We ran DFT (LDA) on Sn4SiGe3 [No. 156] (+3.6% [0001]/[11-20] shear strain) and found that its DOS near EF (about ±0.2 eV) is 0.054 states/eV per atom. When CoNiAl [F-43m] is calculated with DFT-r2SCAN, the DOS near EF (about ±0.2 eV) is 1.396 states/eV per atom, the average Fermi velocity is 2.131 10⁵ m/s, the degree of spin polarisation around EF is -72.19 % and the largest local magnetic moment (spin contribution) is 1.799 μB. We ran LAK on BaSrRu2O6 [P4/mmm] (+2% uniaxial strain along [110]) and found that its DOS near EF (about ±0.2 eV) is 0.262 states/eV per atom, its degree of spin polarisation around EF is -66.65 % and its largest local magnetic moment (spin contribution) is 1.445 μB. When AgInSe2 (silver indium selenide) [No. 129] ((001) biaxial strain, ε = +1.5%) is calculated with DFT-PBEsol, the DOS near EF (about ±0.2 eV) is 0.304 states/eV per atom and the mean in-plane stress (negative in compression) is 1.125 GPa. When Li4SnSiP4 [No. 38] (pressurized to 6 GPa) is calculated with DFT-PBEsol, the DOS near EF (about ±0.2 eV) is 0.186 states/eV per atom. We ran PBE+D3 on AuCuIn2Sn4 [No. 164] ((10-10) biaxial strain, ε = -1.6%) and found that its DOS near EF (about ±0.2 eV) is 0.362 states/eV per atom. We ran DFT (LDA) on a sheet of MnSiS3 (on the lattice of ZnSiS3) and found that its DOS near EF (about ±0.2 eV) is 0.449 states/eV per atom, its degree of spin polarisation around EF is -62.23 % and its largest local magnetic moment (spin contribution) is 2.955 μB. We ran TPSS on Hf4Al2CN [No. 164] and found that its DOS near EF (about ±0.2 eV) is 0.347 states/eV per atom. We ran DFT-PBE on MoP (molybdenum phosphide) [No. 187] (-3% axial strain in the [11-20] direction) and found that its DOS near EF (about ±0.2 eV) is 0.367 states/eV per atom, its average Fermi velocity is 6.497 10⁵ m/s, its strain energy Es is 11.91 meV per atom and its longitudinal stress in uniaxial tension (+) or compression (−) is -8.842 GPa. When a freestanding sheet of MoReS2Se2 (in-plane strain: +1.6%, biaxial) is calculated with revPBE, the DOS near EF (about ±0.2 eV) is 0.588 states/eV per atom. When Ni5Au2 [No. 12] ((001) biaxial strain, ε = -2%) is calculated with DFT-PBEsol, the DOS near EF (about ±0.2 eV) is 1.711 states/eV per atom, the degree of spin polarisation around EF is -77.60 % and the largest local magnetic moment (spin contribution) is 0.556 μB. We ran optB86b-vdW on AgScO2 [No. 123] (remark: doubtful) and found that its DOS near EF (about ±0.2 eV) is 0.401 states/eV per atom. We ran DFT (LDA) on SrCaPb2Se6 [I-42m] (remark: doubtful) and found that its DOS near EF (about ±0.2 eV) is 0.132 states/eV per atom. When Ru7Co [No. 123] (+1.6% axial strain in the [001] direction) is calculated with DFT-r2SCAN, the DOS near EF (about ±0.2 eV) is 1.099 states/eV per atom, the strain energy Es is 3.831 meV per atom and the longitudinal stress in uniaxial tension (+) or compression (−) is 5.714 GPa. When TaW2 [No. 69] (+0.75% axial strain in the [010] direction) is calculated with DFT-PBEsol, the DOS near EF (about ±0.2 eV) is 0.461 states/eV per atom and the average Fermi velocity is 7.544 10⁵ m/s. We ran DFT-PBE on LaPd2Ge2 [No. 139] (+2% axial strain in the [100] direction) and found that its DOS near EF (about ±0.2 eV) is 0.534 states/eV per atom, its strain energy Es is 2.399 meV per atom and its longitudinal stress in uniaxial tension (+) or compression (−) is 2.086 GPa. We ran DFT-PBEsol on AuAlTe2 [No. 156] ((0001) biaxial strain, ε = -2.4%) and found that its DOS near EF (about ±0.2 eV) is 0.290 states/eV per atom, its average Fermi velocity is 3.380 10⁵ m/s, its strain energy Es is 8.237 meV per atom and its mean in-plane stress (negative in compression) is -1.779 GPa. We ran DFT-PBE on TaSi2 (tantalum disilicide) [No. 181] (constrained to the CrSi2 lattice) and found that its DOS near EF (about ±0.2 eV) is 0.370 states/eV per atom. We ran DFT-r2SCAN on antiperovskite Fe3RhN [Pm-3m] (+1% biaxial strain in the (001) plane, other dimensions held) and found that its DOS near EF (about ±0.2 eV) is 0.666 states/eV per atom, its degree of spin polarisation around EF is -79.55 % and its largest local magnetic moment (spin contribution) is 2.950 μB. We ran DFT-r2SCAN on Ir2B3 [No. 12] and found that its DOS near EF (about ±0.2 eV) is 0.294 states/eV per atom. We ran PBE+D3(BJ) on NbPt2S2Te4 [No. 156] ((0001) biaxial strain, ε = -1%) and found that its DOS near EF (about ±0.2 eV) is 0.557 states/eV per atom, its strain energy Es is 1.425 meV per atom and its mean in-plane stress (negative in compression) is -1.025 GPa. When Ti2HfCN2 [No. 156] ((0001) biaxial strain, ε = +1.2%) is calculated with DFT-PBE, the DOS near EF (about ±0.2 eV) is 0.355 states/eV per atom. When CuC6 [No. 191] is calculated with r²SCAN+rVV10, the DOS near EF (about ±0.2 eV) is 0.225 states/eV per atom. When Hf2Zr2NbN5 [No. 160] ((0001) biaxial strain, ε = -4.5%) is calculated with DFT-r2SCAN, the DOS near EF (about ±0.2 eV) is 0.289 states/eV per atom, the strain energy Es is 72.14 meV per atom and the mean in-plane stress (negative in compression) is -22.95 GPa.